Simulation summary

A tin–hydrogen defect pair (Sn(Ga)–H(i)) in hexagonal GaN (charge +1, spin 1/2, about Cs symmetry, nucleus: Ga with 4 N at 1.93 to 1.96 Å, 3.23 Å from the atom with the most spin, mean of 2 alike) was studied in DD-PBE0 on HSE06 geometries (remark: this charge is never the stable one; the isotropic part lacks core polarization), where its isotropic hyperfine parameter a(⁶⁹Ga) equals -11.8 MHz and its axial hyperfine coupling constant b of ⁶⁹Ga (with A∥ = a + 2b) equals -0.42 MHz.
Within PBEsol on HSE06 geometries, a carbon interstitial defect in β-Ga2O3 (charge +1, spin 1/2, about C1 symmetry, nucleus: Ga with 6 O at 1.92 to 2.14 Å, 4.58 Å from the atom with the most spin) (remark: this charge is never the stable one; the isotropic part lacks core polarization) is found to have an isotropic hyperfine parameter a(⁶⁹Ga) of 97.1 MHz and an axial hyperfine coupling constant b of ⁶⁹Ga (with A∥ = a + 2b) of 1.91 MHz.